Simulation summary

According to DFT (r2SCAN), the Lu$_{\mathrm{Hf}}$–Cu$_{\mathrm{i}}$ complex in baddeleyite-type hafnium dioxide (lowest-energy configuration for each charge state) (remark: the supercell may bias an open shell's anisotropy; not checked against measurements) has a biaxial strain coefficient of the formation energy ((001) plane, tensile strain positive) in charge state +1, Fermi energy at the valence-band maximum of -206 meV/% and a formation energy change per unit tensile strain under [100] uniaxial stress, q = +1, E$_F$ at the valence band maximum of -100 meV/%.